{"formula": "PbSi7C8", "sg": "P3m1", "xc": "PBE", "lattice constant a [Å]": 3.170, "unit-cell edge length c [Å]": 20.94, "D_calc [g/cm3]": 4.554, "average nearest-neighbour interatomic distance [Å]": 1.907, "minimum first-shell distance around Si [Å]": 1.837, "distance from Si to its farthest first-shell neighbor [Å]": 1.934}
{"formula": "hcp Y", "case": "+2.4% biaxial strain in the (0001) plane", "xc": "MEAM (force field)", "remark": "without LO-TO splitting", "highest-frequency Γ mode without LO–TO splitting [cm⁻¹]": 135}